First-principles data

[r²SCAN+U+rVV10] FePdSbO5 (Cc, monoclinic): maximum on-site magnetic moment = 3.89 μ_B, saturation magnetization = 0.00 T, energy change from FM to the most stable non-FM ordering = -71 meV per magnetic atom
[r²SCAN+rVV10] lead gold oxide (PbAu2O5) (Cmcm, orthorhombic): maximum on-site magnetic moment = 0.08 μ_B, saturation magnetization = 0.01 T, absolute DOS spin polarization at EF = 68 %
[r2SCAN meta-GGA] SrTaSO7 (P1): maximum on-site magnetic moment = 0.56 μ_B, saturation magnetization = 0.00 T, energy change from FM to the most stable non-FM ordering = -7 meV per magnetic atom
[r²SCAN+U] Cu3FeGa2Rh2O9 (P-6m2, hexagonal): maximum on-site magnetic moment = 3.60 μ_B, saturation magnetization = 0.00 T, energy change from FM to the most stable non-FM ordering = -365 meV per magnetic atom
[r2SCAN meta-GGA] manganese germanide (Mn4Ge) (I4/m, tetragonal): maximum on-site magnetic moment = 3.56 μ_B, saturation magnetization = 0.00 T, absolute DOS spin polarization at EF = 0.00 %, energy change from FM to the most stable non-FM ordering = -188 meV per magnetic atom
[r²SCAN+U+rVV10] ferric antimonate (Cmmm, orthorhombic): maximum on-site magnetic moment = 4.03 μ_B, saturation magnetization = 0.00 T, energy change from FM to the most stable non-FM ordering = -31.3 meV per magnetic atom
[r²SCAN+rVV10] ScVAsSe2 (P1, triclinic) (remark: the magnetic order is undecided): maximum on-site magnetic moment = 2.17 μ_B, saturation magnetization = 0.04 T, absolute DOS spin polarization at EF = 20 %, energy change from FM to the most stable non-FM ordering = -67 meV per magnetic atom
[r²SCAN+U] magnesium manganese oxide (Mg3MnO4) (Pm-3m, cubic): maximum on-site magnetic moment = 4.15 μ_B, saturation magnetization = 0.00 T, energy change from FM to the most stable non-FM ordering = -79 meV per magnetic atom
[r2SCAN meta-GGA] PtAu2ZrO5 (Pmn21): maximum on-site magnetic moment = 0.13 μ_B, saturation magnetization = 0.01 T, absolute DOS spin polarization at EF = 47 %, energy change from FM to the most stable non-FM ordering = 22 meV per magnetic atom
[r2SCAN meta-GGA] YFeRhSi2 (P4/nmm): maximum on-site magnetic moment = 2.26 μ_B, saturation magnetization = 0.00 T, absolute DOS spin polarization at EF = 0.00 %, energy change from FM to the most stable non-FM ordering = -10 meV per magnetic atom
[r2SCAN meta-GGA] Mn2GaSn (P4/mmm): maximum on-site magnetic moment = 3.60 μ_B, saturation magnetization = 0.00 T, absolute DOS spin polarization at EF = 0.00 %, energy change from FM to the most stable non-FM ordering = -105.9 meV per magnetic atom
[r2SCAN meta-GGA] FeCo4Ir intermetallic (P-6m2, hexagonal) (remark: the magnetic order is undecided): maximum on-site magnetic moment = 2.94 μ_B, saturation magnetization = 0.00 T, absolute DOS spin polarization at EF = 0.00 %, energy change from FM to the most stable non-FM ordering = -2 meV per magnetic atom
[r2SCAN meta-GGA] FePd2Be3 intermetallic (P4/mmm, tetragonal): maximum on-site magnetic moment = 1.43 μ_B, saturation magnetization = 0.20 T
[r2SCAN meta-GGA] sodium manganese chromium selenide (NaMn3CrSe5) (Ama2, orthorhombic): maximum on-site magnetic moment = 4.32 μ_B, saturation magnetization = 0.00 T, energy change from FM to the most stable non-FM ordering = -93 meV per magnetic atom
[r2SCAN meta-GGA] magnesium iron indium nitride (Mg3FeInN4) (P3m1, trigonal): maximum on-site magnetic moment = 3.38 μ_B, saturation magnetization = 0.00 T, energy change from FM to the most stable non-FM ordering = -409 meV per magnetic atom
[r2SCAN meta-GGA] manganese monoarsenide (R-3m, rhombohedral): maximum on-site magnetic moment = 3.94 μ_B, saturation magnetization = 1.27 T, absolute DOS spin polarization at EF = 22 %, energy change from FM to the most stable non-FM ordering = 47 meV per magnetic atom; vs experiment: MnAs (NiAs type, P63/mmc): ordered moment = 2.7 μB (powder, for Mn, 293 K, magnetic form factor extrapolated to zero scattering vector, neutron diffraction); MnAs (P63/mmc): saturation magnetisation = 0.842 T (298 K)
[r2SCAN meta-GGA] Ba3Nb2Mo2O12 (I41/amd): maximum on-site magnetic moment = 0.73 μ_B, saturation magnetization = 0.00 T, energy change from FM to the most stable non-FM ordering = -81.1 meV per magnetic atom
[r²SCAN+rVV10] NiBSb2 (P2/m, monoclinic): maximum on-site magnetic moment = 1.06 μ_B, saturation magnetization = 0.00 T, absolute DOS spin polarization at EF = 0.00 %, energy change from FM to the most stable non-FM ordering = -17 meV per magnetic atom
[r2SCAN meta-GGA] V3Mn5NiGa3 intermetallic (I-4m2, tetragonal): maximum on-site magnetic moment = 3.33 μ_B, saturation magnetization = 0.72 T, absolute DOS spin polarization at EF = 11 %
[r²SCAN+U] LaMo2O6 (C2/m): maximum on-site magnetic moment = 1.02 μ_B, saturation magnetization = 0.00 T, energy change from FM to the most stable non-FM ordering = -21 meV per magnetic atom
[r2SCAN meta-GGA] YVGe (I4/mmm): maximum on-site magnetic moment = 2.08 μ_B, saturation magnetization = 0.00 T, absolute DOS spin polarization at EF = 0.00 %, energy change from FM to the most stable non-FM ordering = -175 meV per magnetic atom
[r²SCAN+U] cesium vanadium fluoride (CsVF3) (P6_3/mmc, hexagonal): maximum on-site magnetic moment = 2.31 μ_B, saturation magnetization = 0.00 T, energy change from FM to the most stable non-FM ordering = -38 meV per magnetic atom
[DFT (PBEsol)] lutetium scandium chromium silicide (LuScCr4Si4) (P4/mmm, tetragonal): maximum on-site magnetic moment = 1.45 μ_B, saturation magnetization = 0.00 T, absolute DOS spin polarization at EF = 0.00 %, energy change from FM to the most stable non-FM ordering = -64 meV per magnetic atom
[r²SCAN+U] CuMn2F6 (C2/m): maximum on-site magnetic moment = 4.18 μ_B, saturation magnetization = 0.96 T, energy change from FM to the most stable non-FM ordering = -64.7 meV per magnetic atom